DFT results

Ca3LaSb3 (R3c) was studied in r2SCAN+rVV10, where its mass per unit volume equals 4.78 g/cm³, its energy above the convex hull of competing phases equals -17 meV/atom and its cohesive energy equals 4.07 eV atom⁻¹.
CsMnFeF$_6$ (P4$_1$) was studied in r2SCAN meta-GGA, where its mass per unit volume equals 4.10 g/cm³, its energy above the convex hull of competing phases equals -9 meV/atom and its cohesive energy equals 4.42 eV atom⁻¹.